DFT results

We ran HSE06-D3(BJ)//r²SCAN+rVV10 on (cyclopentadienyl)tris(dimethylamido)hafnium adsorbed on a full inhibitor layer of benzotriazole (bound by benzotriazole + OH* → C6H4N3* + H2O; 2.1 per nm²), less one molecule per cell, on a-SiO2 with a surface OH coverage of 4.1 per nm² (1.45 nm² cell) (remark: not checked against measurements; one patch of a glass that a learned potential made; the reference layer relaxed to a lower form; the slab has a lower form) and found that its ΔE_ads for the molecularly adsorbed state (negative = stable) is -1.01 eV.

We ran r²SCAN with semicore states on a Ga atom (bonded to 5 O at 1.82 to 2.01 Å) in amorphous InGaZnO4 (a-InGaZnO4) (defect-free, quenched sample 8) (remark: such values missed their lab check; a learned potential made the glass) and found that its C_Q(⁷¹Ga) is 31.2 MHz.